formula & symmetry & theory & result \\
\hline
Y2RuSi & No. 11 & r2SCAN & electrons per atom (filled shells, Y 4d) 2.0; band centre from the Fermi level (filled shells, Y 4d) -2.02 eV; electrons per atom (filled shells, Ru 4d) 7.6; band centre from the Fermi level (filled shells, Ru 4d) -2.17 eV; electrons per atom (filled shells, Si 3p) 3.0; band centre from the Fermi level (filled shells, Si 3p) -2.79 eV \\
Rh6Ga2B & No. 225 & r2SCAN & formation energy -0.38 eV per atom \\